Computed values

With revTPSS, we obtain for a neutral vacant O site (Va_O) (site 4 of 4) in ZnMg5O6 in P-6m2 (36-atom cell, chemical potentials of the pure elements) (remark: doubtful: it includes the strain energy of another functional's geometry) a ΔE_f of 4.47 eV.
With DFT-r2SCAN, we obtain for a neutral vacant Ga site (Va_Ga) (site 4 of 5) in Ga5InAs6 in P1 (24-atom cell, chemical potentials of the pure elements) a ΔE_f of 3.47 eV.
With r2SCAN+rVV10, we obtain for a neutral vacant Na site (Va_Na) in antifluorite sodium monoxide (O-rich case, periodic cell with 48 atoms) a ΔE_f of 0.71 eV.
Calculations on a neutral N interstitial (N_i) in AlB2-type tantalum diboride in P6/mmm (in-plane strain: +0.75% biaxial, plane: (0001), cell size: 24 atoms, μ_B at the B-rich limit) with MACE-MPA-0 (machine-learned potential) yield a ΔE_f of 3.15 eV.
With DFT-PBEsol, we obtain for a neutral H interstitial (H_i) in Re2W in P-3m1 (W-rich case, periodic cell with 24 atoms) a ΔE_f of 0.01 eV.
Calculations on neutral antisite S on the Al sublattice (S_Al) (next to 1 Al and 3 Se) in ordered AlSe0.5S0.5 in P-6m2 (72-atom cell, chemical potentials of the pure elements) with PBE+D3 (remark: doubtful: it includes the strain energy of another functional's geometry) yield a ΔE_f of 2.26 eV.
Calculations on a neutral Se vacancy (site 4 of 4) in InGa3Se4 in P3m1 (32-atom cell, from the pure elements) with SevenNet-l3i5+D3(BJ) (machine-learned potential) yield a ΔE_f of 1.53 eV.
With PET-MAD-S 1.6 (machine-learned potential), we obtain for a neutral vacant C site (Va_C) (next to 2 Hf and 3 Ta) in HfTaC2 in P-6m2 (32-atom cell, chemical potentials of the pure elements) a ΔE_f of 2.69 eV.
With rVV10, we obtain for a neutral vacant Ge site (Va_Ge) in Sc2Ge2Te5 in P-3m1 (36-atom cell, chemical potentials of the pure elements) (remark: doubtful: it includes the strain energy of another functional's geometry) a ΔE_f of 0.16 eV.
Calculations on a neutral Te-on-Se antisite in CdHg2SeTe2 in P3m1 (24-atom cell, from the pure elements) with DFT-r2SCAN yield a ΔE_f of 0.23 eV.
Calculations on a neutral Li interstitial in ZrSnS2Se2 in Pm (24-atom cell, from the pure elements) with DFT-PBE (remark: doubtful: it includes the strain energy of another functional's geometry) yield a ΔE_f of -2.27 eV.
With r2SCAN+D4, we obtain for a neutral vacant Ca site (Va_Ca) in calcium diantimonide in Cmcm (Ca-rich case, periodic cell with 30 atoms) (remark: doubtful: it includes the strain energy of another functional's geometry) a ΔE_f of 2.79 eV.